DFT results

Task: estimate the optPBE-vdW result for a vanadium-for-Ti substitution in cubic Zn3Ti3N (Fd-3m) (1 in 12).
Answer: density of states within about 0.4 eV of the Fermi level 0.713 states/eV per atom